First-principles data

Within r2SCAN, La$_3$Cu$_2$Zn [#123] is found to have a reflectance at a wavelength of 450 nm of 56 %, a reflectance at a wavelength of 550 nm of 57 %, a reflectance at a wavelength of 633 nm of 55 % and a reflectance at a wavelength of 650 nm of 55 %.
IrCuZn$_2$ [#65] was studied in r2SCAN, where its reflectance at a wavelength of 450 nm equals 48 %, its reflectance at a wavelength of 550 nm equals 52 %, its reflectance at a wavelength of 633 nm equals 56 % and its reflectance at a wavelength of 650 nm equals 56 %.